DFT results

At the DFT-PBEsol level, a nanosheet of germanium telluride (ε_biax = +2% in plane) shows a lowest optical phonon at the zone centre (negative if imaginary) of 56.51 cm⁻¹.
According to PET-MAD-S 1.6 (machine-learned potential), bismuth arsenide in P6₃mc has a volume of 34 Å³ per atom.